ScCoGe (space group P-62m, no. 189), (10-10) surface, 5.5 Å thick; HSE06 hybrid DFT; calculated energy band gap: 0.00 eV
Y2Zn2Al, (100) slab, ca. 10 Å thick, in the ordered crystal's own setting, outermost Y sites occupied by Gd; HSE06 hybrid DFT; calculated energy band gap: 0.00 eV